| crystal | space group | case | method | remark | formation energy ΔEf with the Fermi level at the center of the bandgap [eV] |
|---|---|---|---|---|---|
| quartz-type boron arsenate | - | point defect V(O), site 6c at 0.13 0.72 0.29, in the growth that favours it most | r²SCAN with HSE06 band edges | further charges may be stable | 1.41 |
| MgCa4Si2N6 | Fddd, orthorhombic | point defect Al(Si), in the growth that favours it most | r²SCAN with HSE06 band edges | further charges may be stable | 0.34 |